Formula, Case, Method, Remark, Result
amorphous InGaZnO4 of low density (5.53 g/cm³), "O atom (bonded to 1 In, 1 Ga and 1 Zn; to 2 In, 1 Ga and 1 Zn without the defect; 2.88 Å from the defect) at an O vacancy holding one H (charge -1; as H on metal; the missing O was bonded to 2 In, 1 Ga and 1 Zn; nearest metals Zn at 1.6 Å, In at 2.0 Å, In at 2.7 Å, Ga at 3.3 Å and Zn at 3.4 Å)", r2SCAN, "not checked against measurements; a learned potential made the glass; metals trap two of the electrons, and in HSE06 such forms are almost never as stable as charge +1; includes a lasting rearrangement of the glass; without the cell's charged background, about 0.2 eV higher per unit of positive charge; with the core hole its sign may differ", initial-state O 1s binding-energy shift (relative to its element's mean in the defect-free film) -0.38 eV; initial-state O 1s binding-energy shift (relative to the same atom without the defect) -0.36 eV
gaseous AlH3(AsH3), name: (arsine)trihydridoaluminium, ωB97X-D3(BJ), -, Hirshfeld charge on the Al atom 0.24 e; Hirshfeld charge on each lone H on the central Al -0.18 e; Hirshfeld charge on the arsine ligand 0.29 e
gaseous RuI2, name: ruthenium diiodide, ωB97M-V//ωB97X-D3(BJ), "not checked against measurements; probably a little low, as the bonds to iodine come out too short", vertical electron affinity 3.06 eV; anion vertical detachment energy 3.15 eV
amorphous In-Ga-Zn oxide (In:Ga:Zn = 1:3:2), "O atom (of a hydroxyl; neighbours Zn at 1.98 Å (which has 4 O), Ga at 2.08 Å (5 O), In at 2.21 Å (5 O); H at 1.016 Å; 1.02 Å from the defect) at interstitial H (charge -1; as a hydroxyl; nearest metals Zn at 2.2 Å, Ga at 2.5 Å, Ga at 2.7 Å, In at 2.8 Å and Ga at 3.0 Å)", LAK ΔSCF on r2SCAN geometries, "a learned potential made the glass; it may ionize in a larger cell; metals trap two of the electrons, and in HSE06 such forms are almost never as stable as charge +1; includes a lasting rearrangement of the glass; without the cell's charged background, about 0.2 eV higher per unit of positive charge", core-level O 1s binding-energy shift (relative to its element's mean in the defect-free film) 0.50 eV